Simulation summary

Bi$_2$Ge$_3$O$_9$ (space group P6$_3$/m, #176) by r²SCAN -> density 6.16 g/cc, decomposition energy ΔE$_d$ (compound minus competing phases) 21 meV per atom, crystal binding energy relative to isolated atoms 4.63 eV atom⁻¹